Simulation summary

[DFT (PBE)] ZrHfCN in P4/mmm, neutral Zr vacancy, 32-atom supercell, referenced to the pure elements (remark: doubtful: it includes the strain energy of another functional's geometry): defect formation energy = 6.1 eV
[DFT (PBE)] MgZn2-type CrBe2, neutral interstitial B atom, 36-site supercell, μ_Be at the Be-rich limit (remark: doubtful): defect formation energy = 2.6 eV
[MACE-MPA-0 (machine-learned potential)] gallium vanadium telluride GaVTe4 in P2/m, neutral vanadium vacancy, 24-atom supercell, referenced to the pure elements (remark: doubtful: it includes the strain energy of another functional's geometry): defect formation energy = 1.6 eV
[SCAN] scandium gallium nitride Sc3GaN4 in P4/mmm, neutral Ga vacancy, 32-atom supercell, referenced to the pure elements (remark: doubtful: it includes the strain energy of another functional's geometry): defect formation energy = 4.8 eV